surface step CHCN* → CH* + CN* on aluminum/copper-terminated η2-CuAl(001), cell axes b < c < a
functional: optB88-vdW//rev-vdW-DF2
remark: not checked against measurements
reaction energy (each species adsorbed separately): 0.61 eV

chlorinated rutile TiO2(110), with 2.6 terminal Cl and 2.6 bridging Cl per nm², etch step *TiCl2 + *O + HF(g) + H2O(g) → *TiCl2-F + *O-H + H2O(g), where F is shared with Ti (HF splitting its H-F bond over TiCl2 and O, with H2O as the proton's relay), at a site where one Ti atom starts bonded to O at 1.83, O at 1.84, O at 1.96, O at 2.01, Cl at 2.47, Cl at 2.50 Å, 1.15 nm² cell
functional: HSE06-D3(BJ)//r2SCAN+rVV10
remark: not checked against measurements; includes the strain of a crowded layer; other bonds change too; sensitive to the slab's thickness; the product isn't quite the equation's
reaction energy (from the separated reactants to the separated products): -0.44 eV
reaction energy (from the separated reactants to the adsorbed products, before desorption): -1.27 eV
desorption energy of the gaseous product: 0.82 eV

CH3NC(CH2)N* → CH3NC(CH)N* + H* on Al/Cu-terminated θ-CuAl2(101)
functional: r2SCAN+rVV10//rev-vdW-DF2
remark: not checked against measurements
reaction energy (each species adsorbed separately): -0.26 eV

the reaction cyclo[C(CO)CCHCHCH]* → cyclo[CCCHCHCH]* + CO* on Pt(111)
functional: rev-vdW-DF2
remark: not checked against measurements
reaction energy (each species adsorbed separately): 0.05 eV

amorphous phase of GeSe2, reaction Ge-Se + HCl → Ge-Cl + H-Se of one molecule with one Ge-Se bond, at a typical Ge–Se–Ge linkage of 102°, breaking bond 2.36 Å, target Ge bonded to 4 Se, leaving Se to 2 Ge
functional: rev-vdW-DF2 on r2SCAN+rVV10 geometries
remark: the same calculation in r2SCAN+rVV10 missed its lab check on reaction energies; a learned potential made the glass
reaction energy (from the free gas and the empty glass, negative if favourable): 0.39 eV

reaction Ru(acac)2(CO)2* + O* → Ru(CH3C(O)CHC(CH2)O)(acac)(CO)2* + OH* on Ru(10-11), acac: acetylacetonate
functional: RPBE//rev-vdW-DF2
remark: this method puts whole depositions too far uphill
reaction energy (each species adsorbed separately): -0.82 eV

Al(acac)(CH3)2(ads) → Al(acac)(CH3)(ads) + CH3(ads) on Ni(111), acac: acetylacetonate
functional: optB88-vdW//rev-vdW-DF2
remark: this method puts whole depositions too far uphill; a pose with a barely broken bond is lower
reaction energy (each species adsorbed separately): -0.57 eV

Br transfer from adsorbed SiBr3Cl to the Mo/Si-terminated tetragonal MoSi2(110) surface to give SiBr2Cl* and Br*
functional: rev-vdW-DF2
remark: not checked against measurements
reaction energy (each species adsorbed separately): -0.58 eV